(001) facet of monoclinic-phase HfO$_2$, fluorinated to 7.6 bridging F per nm², surface Hf atom (bonded to 4 O and 2 F, and to N of the adsorbate; 1.0 Å below the adsorbate-free surface's top heavy atom) beside intact adsorbed pyridine, coverage 0.95 per nm²; HSE06 ΔSCF on r2SCAN+rVV10 geometries (remark: its lab check passed, but had no case like this; one of several forms of this termination; the surface is metastable, as it has a lower form; its calibration, in a metal, may not carry over; less sure for a transition metal in a compound); core-level Hf 4f7/2 binding energy (from the vacuum level of the adsorbate-free surface, calibrated to one measured line): 22.61 eV
bare Si0.5Ge0.5(100), with buckled dimers (p(2×2)), Hf atom (bonded to 4 N, and to 2 Ge of the surface) of intact adsorbed Hf(NMe2)4, coverage 0.82 per nm²; PBEsol ΔSCF on r2SCAN+rVV10 geometries (remark: its lab check passed, but had no case like this; one random arrangement of the alloy; its calibration, in a metal, may not carry over; a bond of the surface opens; less sure, as electrons probably drifted into a level that the hole pulls down; less sure for a transition metal in a compound); core-level Hf 4f7/2 binding energy (from the vacuum level of the adsorbate-free surface, calibrated to one measured line): 20.43 eV
hydroxylated hexagonal La$_2$O$_3$(0001) with a surface OH concentration of 10.0 × 10¹⁴ cm⁻², Hf atom (in C4H13HfN2O; bonded to O and 2 N, and to 3 O of the surface) of the adsorbed product of the step O-Hf(NMe2)3* + H2O → O-Hf(NMe2)2(OH)* + HNMe2 (earlier: Hf(NMe2)4 binds at O-H and loses NMe2 as HNMe2), coverage 0.83 per nm²; PBEsol ΔSCF on r2SCAN+rVV10 geometries (remark: its lab check passed, but had no case like this; one of several forms of this termination; the surface is metastable, as it has a lower form; its calibration, in a metal, may not carry over; the product may have lower forms; a little less sure, as it converged slowly; less sure for a transition metal in a compound); core-level Hf 4f7/2 binding energy (from the vacuum level of the adsorbate-free surface, calibrated to one measured line): 18.57 eV